Calculated properties

1. D022-TiGa3 (space group I4/mmm): DFT (PBEsol) DOS within ~0.2 eV of E_F 0.357 states/eV per atom, Fermi velocity averaged over the Fermi surface 5.559 10⁵ m/s
2. WTiO4 (space group I-4m2), (100) surface, 5.9 Å film: DFT (PBEsol) DOS within ~0.2 eV of E_F 0.446 states/eV per atom
3. half-Heusler PtMnSb (110) surface, 8.8 Å slab: BLYP DOS within ~0.2 eV of E_F 0.347 states/eV per atom, spin polarisation of the electronic states near the Fermi level 55.33 %, maximum local spin moment 3.900 μ_B
4. Ti2NbAl3 (space group P-3m1), (10-10) surface, 15.6 Å film: DFT (PBEsol) DOS within ~0.2 eV of E_F 0.790 states/eV per atom
5. tetragonal Sn2Zn2Ba (space group P4/nmm): DFT (PBEsol) DOS within ~0.2 eV of E_F 0.274 states/eV per atom
6. AuAg3, (111)-oriented film, approximately 7 Å thick, with Mg on the outermost Ag sites: PBE+D3(BJ) DOS within ~0.2 eV of E_F 0.365 states/eV per atom
7. monoclinic WNbSi4 (100) surface (space group C2/m), 12.1 Å slab: DFT (PBE) DOS within ~0.2 eV of E_F 0.542 states/eV per atom
8. monoclinic Ti2FeS4 (001) surface (space group C2/m), 5.0 Å slab: DFT (PBE) (remark: doubtful) DOS within ~0.2 eV of E_F 0.745 states/eV per atom